Computed values

arsenic anhydride (101) surface (Pnma, #62)
functional: r2SCAN+rVV10
surface energy: 0.91 J/m2

MgIr2O6 (100) surface (P4_2/mnm, #136)
functional: DFT (r2SCAN)
surface energy: 1.76 J/m2

ScMnCo (101) surface (Imma, #74)
functional: DFT (r2SCAN)
surface energy: 2.02 J/m2

tungstia (11-20) surface (R3c, #161)
functional: DFT (r2SCAN)
surface energy: 0.95 J/m2

Pd3B2 (211) surface (Ia-3, #206)
functional: DFT (r2SCAN)
surface energy: 1.28 J/m2

CsNbTeO6 (Imma), (011) surface
functional: DFT (r2SCAN)
remark: may be polar
surface energy: 1.10 J/m2

Cs3MgCl5 (I4/mcm), (100) surface
functional: r2SCAN+rVV10
surface energy: 0.23 J/m2

La(SeO3)F (20-1) surface (P2_1/c, #14)
functional: DFT (r2SCAN)
surface energy: 0.58 J/m2

Dy3SbO6 (110) surface (I2_13, #199)
functional: DFT (r2SCAN)
surface energy: 0.95 J/m2

Cr2WO6 (10-12) surface (P-31m, #162)
functional: DFT (r2SCAN)
surface energy: 1.77 J/m2

In4Sb3Se (112) surface (I-42m, #121)
functional: r2SCAN+rVV10
surface energy: 0.44 J/m2

TlHfO(AsO4) (P4_1, #76), (110) surface plane
functional: DFT (r2SCAN)
surface energy: 0.79 J/m2